## elemental silicon, C-H pair (Cᵢ–Hᵢ), charge 0, spin 1/2, about C1 symmetry, nucleus: Si with 1 C at 1.89 Å and 3 Si at 2.32 to 2.43 Å, 3.15 Å from the atom with the most spin
HSE06 hybrid DFT results
net spin on the atom (in its Voronoi cell): 0.016 electrons
net s spin on the atom (in its PAW sphere): 0.006 electrons
net p spin on the atom (in its PAW sphere): 0.005 electrons
net d spin on the atom (in its PAW sphere): 0.001 electrons